DFT results

GaCrO3 [Pnma] by r2SCAN+U => theoretical density 5.91 g/cm3, decomposition energy (negative if stable) 113 meV/atom
sodium europium arsenide (NaEuAs) [#189] by r2SCAN => theoretical density 5.36 g/cm3, decomposition energy (negative if stable) 2 meV/atom, cohesive energy Ec 3.08 eV atom⁻¹, electronic DOS g(EF) 0.04 per eV per atom
actinium magnesium sulfide (Ac2MgS4) [#122] by r2SCAN => theoretical density 5.69 g/cm3, decomposition energy (negative if stable) 125 meV/atom, cohesive energy Ec 5.11 eV atom⁻¹
Rb2Li5B7O14 [#40] by r2SCAN => theoretical density 2.75 g/cm3, decomposition energy (negative if stable) -1 meV/atom, cohesive energy Ec 5.83 eV atom⁻¹
CrOF [#92] by r2SCAN+rVV10 => theoretical density 4.65 g/cm3, cohesive energy Ec 5.15 eV atom⁻¹
tetragonal strontium tungstate by r2SCAN => theoretical density 6.33 g/cm3, decomposition energy (negative if stable) -122 meV/atom, cohesive energy Ec 6.41 eV atom⁻¹ [experimental value: density = 6.372 g/cm³ (tetragonal, X-ray)]
Na2FeCl2F4 [#12] by r2SCAN+U => theoretical density 2.84 g/cm3, decomposition energy (negative if stable) 125 meV/atom
sodium bismuth sulfide (NaBiS2) [#166], no spin by PBE => theoretical density 5.02 g/cm3, cohesive energy Ec 3.19 eV atom⁻¹